At the r²SCAN+rVV10 level, a Zn atom (bonded to 2 Ge of the surface) of the adsorbed product of the step ZnEt* → Zn* + Et* (earlier: ZnEt2 dissociates at its bond to Et) on bare Ge(100), with buckled dimers (p(2×2)) (coverage 0.78 per nm²) (remark: the product may have lower forms) shows a shortest bond length Zn-Ge (to the surface) of 2.51 Å, a longest bond length Zn-Ge (to the surface) of 2.56 Å and a height above the adsorbate-free surface's top heavy atom of 0.5 Å.